Simulation summary

When a complex of a P dopant on a Si site and a Cl dopant on a C site in 4H-SiC (4H polytype, charge +1, spin 1/2, on the hexagonal site of C and the hexagonal site of Si, about Cs symmetry, nucleus: C with 4 Si at 1.83 to 1.90 Å, 1.83 Å from the atom with the most spin) is calculated with DD-PBE0 on HSE06 geometries, the isotropic ¹³C hyperfine coupling constant is 26.7 MHz, the dipolar part of the ¹³C hyperfine interaction, (A∥ − A_iso)/2 is 1.42 MHz and the Voronoi atomic spin population ρ is 0.028 electrons.
When a complex of substitutional Mg and substitutional Ge in C [Fd-3m] (charge +1, spin 1/2, about Cs symmetry, nucleus: C with 4 C at 1.48 to 1.57 Å, 1.48 Å from the atom with the most spin, mean of 2 alike) is calculated with r²SCAN on HSE06 geometries (remark: in a test radical the isotropic part was over 25% off the all-electron value), the isotropic ¹³C hyperfine coupling constant is -10.7 MHz and the dipolar part of the ¹³C hyperfine interaction, (A∥ − A_iso)/2 is 2.61 MHz.